DFT results

formula; space group; case; method; remark; result; experimental value
ZrTiMn2Co2; Pc; -; DFT (PBEsol); -; "D_calc 7.954 g cm⁻³; mean NN distance 2.455 Å; cell parameter a 4.788 Å; unit-cell parameter b 4.798 Å; c-axis lattice parameter 8.017 Å; β (conventional cell) 123.7 °"; -
Nb₃Cu; Cmmm, orthorhombic; -; r²SCAN+rVV10; -; calculated energy gap 0.00 eV; -
Na₃Mn₂AsO₆; C2/m, monoclinic; on the lattice of Na3Mn2SbO6; HSE06 hybrid DFT; -; "calculated direct band gap 2.526 eV; max. atomic spin moment ms 4.563 μ_B"; -
V2Re7; P-3m1; -; HSE06 hybrid DFT; -; calculated energy gap 0.00 eV; -
WCr₄Al; F4̄3m, cubic; -; RPA@PBEsol; doubtful: it includes the strain energy of another functional's geometry; formation energy from the elements 0.01 eV/atom; -
La₂BiAs; P4/mmm, tetragonal; -; r²SCAN-L; -; density of states within about 0.2 eV of the Fermi energy 0.068 states/eV per atom; -
GaSbAl₄N₂P₄; Cm, monoclinic; -; SCAN+rVV10; -; average electron effective mass 0.34 m₀; -
HfTa₃Si₂C₆; P3m1, trigonal; -; HSEsol; -; calculated energy gap 0.00 eV; -
PbSn₄Se₅; I4/m, tetragonal; -; PET-OMat-S (machine-learned potential); without LO-TO splitting; top zone-centre optical mode 124 cm^-1; -
MnTe; F4̄3m, cubic; -1.5% biaxial strain in the (111) plane; r2SCAN meta-GGA; -; "max. atomic spin moment ms 4.502 μ_B; orbital contribution to the magnetic moment of the most magnetic element 0.012 μ_B; energy relative to the unstrained structure 3.101 meV per atom; half-trace of the in-plane stress tensor (compression negative) -1.022 GPa"; unstrained MnTe (NiAs type, P63/mmc): ordered moment = 5 μB (for Mn)
Bi-IV; Cmce, orthorhombic; -1.5% biaxial strain in the (010) plane; HSEsol+SOC; -; calculated energy gap 0.00 eV; Bi (phase not stated): band gap = 0.8 eV (monolayer, planar honeycomb bonded to SiC(0001), topologically nontrivial gap)
Al; Im3̄m, cubic; at 10 GPa; HSE06 hybrid DFT; -; "density of states within about 0.2 eV of the Fermi energy 0.330 states/eV per atom; average Fermi velocity 18.32 10⁵ m/s"; -
GdOH; R3̄m, rhombohedral; +1.5% biaxial strain in the (0001) plane; HSE06 hybrid DFT; -; "hole effective mass (harmonic mean over directions) 0.803 m₀; max. atomic spin moment ms 6.846 μ_B"; -
Be₃PbS₄; P4̄3m, cubic; -; PET-OMat-S (machine-learned potential); -; formation energy from the elements -0.58 eV/atom; -
1T-NbTe₂; P3̄m1, trigonal; -2.4% uniaxial strain along [11-20], other dimensions held; r2SCAN meta-GGA; -; calculated energy gap 0.00 eV; unstrained NbTe2 (phase not stated): band gap = 0 eV (metallic, no gap)
MnPd₂In; Fm3̄m, cubic; +1% biaxial strain in the (001) plane; DFT (PBEsol); -; "orbital contribution to the magnetic moment of the most magnetic element 0.011 μ_B; energy relative to the unstrained structure 0.250 meV per atom; half-trace of the in-plane stress tensor (compression negative) 0.350 GPa"; -